compound  symmetry  system  functional  formation energy [eV]
GeSi5N8  I-4, no. 82  neutral vacant silicon site (site 2 of 2), 28-site supercell, all Δμ = 0 relative to the elemental phases  PET-OMat-S (machine-learned potential)  9.73